Calculations on the reaction Ir(acac)3(g) + 9/8 AlH3(N(CH3)3)(g) → Ir(s) + 9/8 AlH2(acac)(g) + 15/4 CH3CHO(g) + 33/16 C2H4(g) + 9/8 HCN(g) (acac: acetylacetonate) with ωB97M(2) with measured sublimation enthalpies (remark: the same calculation in ωB97M-V missed its lab check) yield a reaction enthalpy at 298 K of 2.46 eV.
With CCSD(T) with measured sublimation enthalpies, we obtain for the reaction Ru(MeCp)2(g) + 12 H2(g) → Ru(s) + 5/2 C2H4(g) + 7 CH4(g) a reaction enthalpy at 298 K of -5.72 eV.